With r2SCAN, we obtain for V<sub>4</sub>Mn<sub>2</sub>C<sub>5</sub> [C2/m] a bulk modulus B<sub>0</sub> of 219 GPa.

Calculations on Ba<sub>2</sub>Ag<sub>2</sub>PbBi<sub>2</sub>Te<sub>4</sub> [R-3m] with r2SCANh yield a ΔE<sub>f</sub> of -0.88 eV/atom.

With r2SCAN, we obtain for Ti<sub>3</sub>MoAl<sub>2</sub> [P-3m1] a ΔE<sub>f</sub> of -0.42 eV/atom.

Calculations on AlTaWO<sub>7</sub> [P2<sub>1</sub>] with r2SCAN+rVV10 yield a net magnetization of 0.00 μB per atom.

With optB86b-vdW, we obtain for SbI<sub>5</sub>Cl<sub>4</sub> [P1] a ΔE<sub>f</sub> of -0.44 eV/atom.

Calculations on Ba<sub>2</sub>MnAlN<sub>3</sub> [P-1] with r2SCAN yield a largest atomic magnetic moment of 3.56 μB and a saturation magnetization of 0.46 T.

Calculations on W<sub>6</sub>Ge [P4/nmm] with r2SCAN yield a ΔE<sub>f</sub> of 0.04 eV/atom.

With r2SCAN, we obtain for Fe<sub>2</sub>Co [P-3m1] a modulus of rigidity (G) of 114 GPa and a Young's modulus of 287 GPa.

With r2SCAN, we obtain for Ag<sub>2</sub>Mg<sub>2</sub>SiO<sub>5</sub> [Ibam] a calculated E<sub>g</sub>^dir of 1.32 eV.

With HSE06, we obtain for RhSF [C2/m] a calculated band-gap energy of 2.11 eV.

With r2SCAN, we obtain for LaAgMgSe<sub>3</sub> [Pnma] a V/N of 23.6 A^3/atom.

Calculations on AuV<sub>3</sub>O<sub>6</sub> [P2<sub>1</sub>] with r2SCAN+U yield a crystallographic density D<sub>x</sub> of 5.92 g/cm^3, a decomposition energy ΔE<sub>d</sub> (compound minus competing phases) of 120 meV/atom and a DOS at E<sub>F</sub> of 0.09 per eV per atom.

With r2SCAN+rVV10, we obtain for Pt<sub>3</sub>Se<sub>2</sub> [Cmmm] a ΔE<sub>f</sub> of -0.22 eV/atom.

Calculations on Zr<sub>3</sub>MoN<sub>5</sub> [Cm] with r2SCAN yield a ΔE<sub>f</sub> of -1.48 eV/atom.

With r2SCAN, we obtain for C15 YFe2 [Fd-3m] a net magnetization of 1.23 μB per atom. In experiments on it, the saturation moment per atom is 0.967 μB (0 K).

With r2SCAN+rVV10, we obtain for Mn<sub>2</sub>TiGe [Fm-3m] a ΔE<sub>f</sub> of -0.30 eV/atom.